Formula & Symmetry & Case & Method & Remark & Result \\
\hline
θ-Al2O3 & C2/m & vacancy of Al, charge 0, spin 3/2, on the Al site with 4 O at a mean 1.77 Å, about C2 symmetry & r2SCAN on HSE06 geometries & the ground state is unsure & integrated spin density summed over all Al sites -0.05 electrons; integrated spin density summed over all O sites 3.05 electrons \\
w-aluminum nitride & - & (V(N) + H(i)) complex, charge -1, spin 1/2, about C1 symmetry & HSE06 & - & integrated spin density summed over all Al sites 0.69 electrons; integrated spin density summed over all H sites 0.04 electrons; integrated spin density summed over all N sites 0.28 electrons \\